First-principles data

| compound | symmetry | case | functional | result |
|---|---|---|---|---|
| GdNdO3 | Cmc2_1, no. 36 | - | r2SCAN | volume 15.2 Å³ per atom |
| BeHF | Cmc2_1, no. 36 | - | r2SCAN+rVV10 | magnetic moment per atom 0.00 μ_B/atom |
| Ni4EuLaP4 | P4/mmm, no. 123 | - | r2SCAN | density ρ 7.04 g/cc; decomposition energy (negative if stable) 9 meV/atom; cohesive energy of the solid 4.84 eV/atom; Fermi-level density of states 0.54 per eV per atom |
| InLiSe2 | Pmc2_1, no. 26 | treated as non-magnetic | r2SCAN | E_f -1.05 eV/atom |